Calculated properties

With PET-MAD-S 1.6 (machine-learned potential), we obtain for S2SnTe2Ti (space group #44) a bulk elastic modulus of 32 GPa.

With MACE-MPA-0+D3(BJ) (machine-learned potential), we obtain for Ga3In3P2Sb4 (space group #21) an isotropic shear modulus μ (Hill approximation) of 23.36 GPa, a Hill Young's modulus E_H of 61.62 GPa, a ν_VRH of 0.319, a theoretical Vickers hardness (H_v, empirical model) of 3.527 GPa, a speed of sound (longitudinal, polycrystalline) of 4.048 km/s and a transverse sound velocity v_t of the polycrystalline aggregate of 2.087 km/s.